Simulation summary

orthorhombic GaInCuZr (space group Pmmm); r2SCAN meta-GGA; mean imaginary part of the interband dielectric function from 800 to 2500 nm: 20
orthorhombic Zn2AuCu5 (space group Pbam); r2SCAN meta-GGA; mean imaginary part of the interband dielectric function from 800 to 2500 nm: 25
rhombohedral AuBa4Sb2 (space group R-3m); r2SCAN+rVV10; mean imaginary part of the interband dielectric function from 800 to 2500 nm: 5.8
tetragonal ZnPd14Hf (space group P4/mmm); r2SCAN meta-GGA; mean imaginary part of the interband dielectric function from 800 to 2500 nm: 49
TiIrP (space group P21/m); r2SCAN meta-GGA; mean imaginary part of the interband dielectric function from 800 to 2500 nm: 28
Y2ZrAu6 (space group C2/m); r2SCAN meta-GGA; mean imaginary part of the interband dielectric function from 800 to 2500 nm: 36
tetragonal Ir3RhY2P4 (space group P-4m2); r2SCAN meta-GGA; mean imaginary part of the interband dielectric function from 800 to 2500 nm: 22
La2MgIr3Sb4 (space group P-4m2); r2SCAN meta-GGA; mean imaginary part of the interband dielectric function from 800 to 2500 nm: 21
rhombohedral CoLa2 (space group R-3m); r2SCAN meta-GGA; mean imaginary part of the interband dielectric function from 800 to 2500 nm: 30
orthorhombic Ga3PtPdBa (space group Cmcm); r2SCAN meta-GGA; mean imaginary part of the interband dielectric function from 800 to 2500 nm: 32
tetragonal CoCaGe3 (space group I4mm); r2SCAN meta-GGA; mean imaginary part of the interband dielectric function from 800 to 2500 nm: 41
Ta4Mo3 (space group I4/mmm); r2SCAN meta-GGA; mean imaginary part of the interband dielectric function from 800 to 2500 nm: 29
orthorhombic Pt2Co (space group Immm); r2SCAN meta-GGA; mean imaginary part of the interband dielectric function from 800 to 2500 nm: 55
orthorhombic Cu4La3Si4 (space group Immm); r2SCAN meta-GGA; mean imaginary part of the interband dielectric function from 800 to 2500 nm: 28
monoclinic ordered W0.75Mo0.25 (space group P2/m); r2SCAN meta-GGA; mean imaginary part of the interband dielectric function from 800 to 2500 nm: 21
tetragonal PdRuLa2 (space group P4/mmm); r2SCAN meta-GGA; mean imaginary part of the interband dielectric function from 800 to 2500 nm: 47
orthorhombic Cu2PS3 (space group Imm2); r2SCAN meta-GGA; mean imaginary part of the interband dielectric function from 800 to 2500 nm: 4.5
tetragonal RhRuCaB2 (space group I-4m2); r2SCAN meta-GGA; mean imaginary part of the interband dielectric function from 800 to 2500 nm: 3.4
tetragonal Sn2Ru2LaB (space group P4/mmm); r2SCAN meta-GGA; mean imaginary part of the interband dielectric function from 800 to 2500 nm: 18
CaMgAu6 (space group P4/mmm); r2SCAN meta-GGA; mean imaginary part of the interband dielectric function from 800 to 2500 nm: 28
V2WMo (space group P4/mmm); r2SCAN meta-GGA; mean imaginary part of the interband dielectric function from 800 to 2500 nm: 30
Mg2RhSi (space group P63/mmc); r2SCAN meta-GGA; mean imaginary part of the interband dielectric function from 800 to 2500 nm: 16
Ca2YZn (space group P4mm); r2SCAN meta-GGA; mean imaginary part of the interband dielectric function from 800 to 2500 nm: 42
tetragonal NiTa4P (space group P4/mcc); r2SCAN meta-GGA; mean imaginary part of the interband dielectric function from 800 to 2500 nm: 41